Crystal; Functional; Energy from the start [eV]
Si: silicon with 3 B added and 4 Si removed, in charge state −1, structure 86c08f; PBEsol; -0.11
HfO2: monoclinic HfO2 with 1 O and 3 H added, in charge state −1, structure 9beda6; r²SCAN; -2.50